DFT results

Ru(0001), with a quarter layer of O in hcp hollows (2×2), Cl atom (bonded to 3 Ru of the surface; one of 2 alike) of reacted Si2Cl6 (split into Cl4Si2 (on O and Ru) and 2 × Cl (on Ru)), coverage 0.99 per nm² / r²SCAN ΔSCF on r²SCAN+rVV10 geometries (remark: not checked against measurements; other products may be lower) / Cl 2p3/2 core-electron binding energy shift (ΔCEBE) relative to Cl bound to Si in an isolated Si2Cl6 molecule once the adsorbate-free substrate's work function is added: -2.72 eV / Cl 2p3/2 BE shift, initial-state part (adsorbate-free surface WF added, reference: Cl bonded to Si in gas-phase Si2Cl6): 0.45 eV / core-hole screening part of the Cl 2p3/2 CLS relative to Cl bonded to Si in an isolated Si2Cl6 molecule, with the pre-adsorption surface work function added to the binding energy: -3.17 eV
dried amorphous SiO2 surface with strained, exposed Si and a free OH density of 1.4 nm⁻², Cl atom (in C3H7Cl2Si; bonded to Si; accepting an H bond from O; one of 2 alike) of reacted Si(nPr)Cl3 (split into C3H7Cl2Si (on O) and Cl (on Si)), adsorbed at an areal density of 0.69/nm² / r²SCAN ΔSCF on r²SCAN+rVV10 geometries (remark: not checked against measurements; one small patch, and a learned potential made the glass; the surface is metastable, as it has a lower form; other products may be lower) / core-level Cl 2p3/2 binding-energy shift (relative to Cl bonded to Si in gaseous Si(nPr)Cl3): -0.41 eV / initial-state part of the Cl 2p3/2 shift (relative to Cl bonded to Si in gaseous Si(nPr)Cl3): 0.25 eV / final-state (screening) part of the Cl 2p3/2 shift (relative to Cl bonded to Si in gaseous Si(nPr)Cl3): -0.66 eV